| Formula | System | Functional | Remark | Result |
|---|---|---|---|---|
| amorphous SiO2 with 4.1 OH per nm² | etch step (*O)SiF3 + H2S(g) → *OH + SiF3(SH)(g) (H2S breaking the last Si-O back bond; once the site has reacted with 2 HF), at the Si that starts bonded to F at 1.56, F at 1.57, F at 1.57 and O at 1.60 Å, whose 1.60 Å bond breaks, 1.45 nm² cell | transition-state theory on RPBE//r²SCAN+rVV10 | r2SCAN+rVV10 missed its lab check on barriers; one patch of a glass that a learned potential made; one site of one small amorphous model; the surface is metastable, as it has a lower form | log10 of the reaction rate per free site in s⁻¹ from the gas phase at 1 Torr and 25 °C -23.5; log10 of the reaction rate per free site in s⁻¹ from the gas phase at 1 Torr and 250 °C -12.6; log10 of the reaction rate per free site in s⁻¹ from the gas phase at 1 Torr and 600 °C -6.7 |
| (2×1) Si(100) with H on every dimer atom, one each | etch step (*Si)2SiF2 + HF(g) → (*Si)SiF3 + *SiH (HF breaking the Si-Si back bond; once the site has reacted with 1 HF), 1.18 nm² cell | transition-state theory on HSE06-D3(BJ)//r²SCAN+rVV10 | r2SCAN+rVV10 missed its lab check on barriers | log10 of the reaction rate per free site (s⁻¹) from the gas at 1 Torr and 25 °C -19.4; log10 of the reaction rate per free site (s⁻¹) from the gas at 1 Torr and 250 °C -9.8; log10 of the reaction rate per free site (s⁻¹) from the gas at 1 Torr and 600 °C -4.6; log10 of the rate constant (s⁻¹) from the adsorbed state at 25 °C -13.5; log10 of the rate constant (s⁻¹) from the adsorbed state at 250 °C -2.6 |
| Si<sub>0.5</sub>Ge<sub>0.5</sub>(100)-(2×1) surface, each dimer atom capped by one F | etch step F2(g) → F (on its neighbour Si and a further Si) + F (on its neighbour Si), with the surface's Si-Si parted (the first reaction of F2 near the Ge-Si dimer bond of (*Si)2(*SiF)GeF), at a site where one Ge atom starts bonded to F at 1.74, Si at 2.40, Si at 2.41, Si at 2.46 Å, 1.22 nm² cell | transition-state theory on rev-vdW-DF2//r²SCAN+rVV10 | r2SCAN+rVV10 missed its lab check on barriers; another bond may react more easily; one random arrangement of the alloy; the saddle may be that of another motion | log10 of the reaction rate per free site (s⁻¹) from the gas at 1 Torr and 25 °C 4.3; log10 of the reaction rate per free site (s⁻¹) from the gas at 1 Torr and 250 °C 3.9; log10 of the reaction rate per free site (s⁻¹) from the gas at 1 Torr and 600 °C 3.9 |